DFT results

a-InGaZnO (In:Ga:Zn = 3:2:1), Ga atom (with a share of the trapped electrons; neighbours O at 1.84, 1.91 and 1.96 Å; nearest metal Ga at 2.54 Å; 3.81 Å from the defect) at an O vacancy holding one H (charge -1; as H on metal; the missing O was bonded to 2 In and 2 Ga; nearest metals Ga at 1.7 Å, Ga at 1.9 Å, In at 2.9 Å, In at 3.4 Å and In at 3.4 Å) / LAK ΔSCF on r²SCAN geometries (remark: not checked against measurements; a learned potential made the glass; it may ionize in a larger cell; metals trap two of the electrons, and in HSE06 such forms are almost never as stable as charge +1; includes a lasting rearrangement of the glass; without the cell's charged background, about 0.2 eV higher per unit of positive charge) / Ga 2p chemical shift in binding energy, referenced to the average of all Ga sites in the defect-free film -0.51 eV
O vacancy plus N close to the interface between orthorhombic-phase Hf0.5Zr0.5O2(100) and amorphous SiO2, 0.7 Å into the orthorhombic Hf0.5Zr0.5O2 from interface 1 / TASK (remark: one site in one model; the defect moves or rebonds away from this site; includes a wider rearrangement of the stack; the same calculation in HSE06 missed its lab check) / trap energy above the o-Hf0.5Zr0.5O2 valence band maximum, +3/+1 transition 1.74 eV
[Sn(C3H4N2)2(H2O)3]2+ in water, roughly square pyramidal, singlet, ligand bound by 2 ring N, protonated at ring N ×2; ligand, in any protonation state: pyrazole / ωB97M-V/SMD//B3LYP-D4 with no outer waters / Sn–N(ring) WBI 0.43 / WBI_min(Sn–OH2) 0.12 / largest Sn–water Wiberg bond order 0.33
bulk PbF2 (space group Fm-3m), etch reaction PbF2(s) + 2 HCl(g) → PbCl2(g) + 2 HF(g) / HSE06-D3(BJ)//r²SCAN+rVV10 (remark: only r2SCAN+rVV10 has a lab check's verdict) / ΔE_overall per atom removed 1.45 eV
*HCOOH → *HCOO + *H on Ir(111) predosed with chlorine to 7.8 atoms nm⁻², 1.03 nm² cell / optB88-vdW//rev-vdW-DF2 (remark: the same calculation in rev-vdW-DF2 missed its lab check on clean surfaces' barriers; the search may have missed a lower arrangement of the layer; it binds differently on the clean surface) / E_TS(covered) − E_TS(clean), both relative to the gas phase 1.11 eV
the gas-phase protolysis SiCl3NH2 + NH3 → SiCl2(NH2)2 + HCl / PW6B95-D3(BJ)//ωB97X-D3(BJ) (remark: the same calculation in ωB97M-V missed its lab check on activation energies) / ΔH‡ (298 K, singlet path, vs. separated reactants) 33.1 kJ/mol
gaseous NbF3(NEtMe), name: (ethylmethylamido)trifluoroniobium / ωB97M-V//ωB97X-D3(BJ) (remark: not checked against measurements) / adiabatic electron affinity 0.90 eV
(-111) facet of monoclinic HfO2 hydroxylated to 2.3 terminal and 2.3 bridging OH sites per nm², band of the symmetric Hf-O stretch of OH bonded to two Hf (mixed with the bend of OH bonded to two Hf; Hf-O stretch of OH bonded to two Hf; 2 modes per cell) at the reacting site after the step O-H* + HfBr4 → O-HfBr3* + HBr, 1.3 nm² cell / PBEsol (remark: the product may have lower forms) / average length of the bonds undergoing the stretching vibration 2.103 angstrom